DFT results

1. amorphous Al2O3 with 7.2 OH/nm², reaction O-H* + SiH3Cl → O-SiH2Cl* + H2, slab cell with a surface area of 1.11 nm²: r2SCAN+rVV10 (remark: this method missed its lab check on barriers; a higher saddle may lie on the way; includes a surface proton's move; one patch of a glass that a learned potential made; other bonds change too; the slab has a lower form) activation barrier relative to the adsorbed state 1.08 eV
2. low-density a-InGaZnO4 model with ρ = 5.53 g·cm⁻³, Zn atom (bonded to 4 O; 3.79 Å from the defect) at an O vacancy holding one H (charge -1; as H on metal; the missing O was bonded to 1 In, 1 Ga and 2 Zn; nearest metals Zn at 1.9 Å, Ga at 1.9 Å, In at 2.3 Å, Zn at 2.4 Å and Ga at 3.5 Å): r2SCAN meta-GGA (remark: not checked against measurements; a learned potential made the glass; it may ionize in a larger cell; metals trap two of the electrons, and in HSE06 such forms are almost never as stable as charge +1; without the cell's charged background, about 0.2 eV higher per unit of positive charge; with the core hole its sign may differ) initial-state Zn 1s core-level binding energy shift relative to the Zn average in the defect-free film -0.03 eV, defect-induced initial-state shift in the Zn 1s binding energy of the same atom -0.01 eV
3. layered hexagonal (held flat) Al0.75Sc0.25N with Y on 8.33% of the cation sites, clamped to the wurtzite phase's (0001) plane at +1% biaxial strain, one quasi-random Al32Sc12Y4N48 cell: r2SCAN meta-GGA (remark: the same calculation in HSE06 missed its lab check) calculated band gap (counting any defect levels) 1.86 eV
4. TaSi2 (tantalum disilicide) in P6_222, lithium at the tantalum position (Li_Ta), Δμ_i ≤ 0 and vacancy E_f ≥ 0 as the only bounds on the rich limits, no limits from other compounds: optB86b-vdW on r2SCAN geometries (remark: not checked against measurements) defect formation energy of dissolved Li, Ta-rich chemical potentials, bulk Li reference 1.99 eV, defect formation energy of dissolved Li, Si-rich chemical potentials, bulk Li reference 0.63 eV
5. the first intermediate in the aqueous cleavage of the Ge-Ge bond of Ge(OH)2-Ge on an edge of a ten-atom cage cut from germanium and capped with H, as on a (100) face (a cluster model of germanium) by HF, 3 further explicit waters, etchant at 1 mol/L, associative path; at this point: adduct: ωB97M-V/SMD//B3LYP-D4 WBI(Ge–Ge_leaving) 0.91, q_IAO(central Ge) 0.96 e, partial charge on the leaving germanium from intrinsic atomic orbital analysis 0.01 e, Ge–F Wiberg index for the newly created bond 0.33
6. CH2CHCH2 on CH3C-precovered Ir(111) (3.7 CH3C/nm²), lateral cell area: 1.61 nm²: rev-vdW-DF2 (remark: this method missed its lab check on clean surfaces; the clean surface's cell may differ in width) adsorption energy penalty vs. the clean surface (positive = weaker binding) 0.35 eV
7. amorphous-phase Si3N4, reaction Si-N + H2S → Si-SH + H-N of one molecule with one Si-N bond, attack on Si bonded to 4 N, cleaving one typical 1.81 Å bond to N that links 3 Si, at 114° and 125° to that bond: r2SCAN+rVV10 (remark: barely checked against measurements; a learned potential made the glass; other bonds change too; probably about 0.2 eV too low, to judge by coupled cluster on molecules; the highest of 2 saddles; includes the molecule's move from another atom, where it may react more easily; a higher saddle may lie on the way) energy barrier relative to the most stable pre-reaction complex at the bond 1.03 eV
8. gaseous CClI3, name: chlorotriiodomethane: B2GP-PLYP-D3(BJ)//ωB97X-D3(BJ) (remark: not checked against measurements) adiabatic IE with rearrangement upon ionization 8.98 eV, EA_vert 1.34 eV, EA (adiabatic) 1.89 eV, vertical detachment energy of the anion 2.61 eV
9. m-ZrO2(-111) hydroxylated with 4.5 bridging OH nm⁻², reaction O-H* + MoCl5 → O-MoCl4* + HCl at a full inhibitor layer of aniline (bound by aniline + OH* → C6H6N* + H2O; 2.3 per nm²), 1.33 nm² periodic slab, gas held at 10 Pa: transition-state theory on r2SCAN+rVV10 (remark: not checked against measurements; from a constrained structure, not a true saddle; the separated products may be too high; with estimated vibrations) log10 of the net turnover frequency in s⁻¹ at 250 °C, neglecting competing reactions -0.2, log10 of the net turnover frequency in s⁻¹ at 400 °C, neglecting competing reactions 2.7, log10 of the net turnover frequency in s⁻¹ at 550 °C, neglecting competing reactions 3.7
10. gas-phase reaction e + Zr(SH) → SH⁺ + Zr + 2e: B2GP-PLYP-D3(BJ)//ωB97X-D3(BJ) (remark: not checked against measurements; a ground state's spin is unsure; an atom's spin-orbit lowering may be too small; the neutral has a lower form) 0 K thermochemical threshold energy 13.75 eV
11. Mo(N(CH3)2)4 adsorbed on Mo(110) precovered with 11.4 Si per nm², lateral cell area: 1.75 nm²: rev-vdW-DF2 (remark: this method missed its lab check on clean surfaces; includes a transfer of charge that depends on the cell, and is probably overstated) energy of adsorption (negative = exothermic) -1.50 eV
12. pseudomorphic Ge on Si(001), Si atom (bonded to 4 Si at 2.35 to 2.36 Å; 2.1 Å into the Si from the interface) in a stack: r2SCAN ΔSCF on HSE06 geometries (remark: atoms' shifts narrowly missed their lab check; one small model of the interface; the frozen core made Si's shifts 12% too large in test molecules) Si 2p chemical shift from the average binding energy in the bulk-like region of the elemental Si -0.02 eV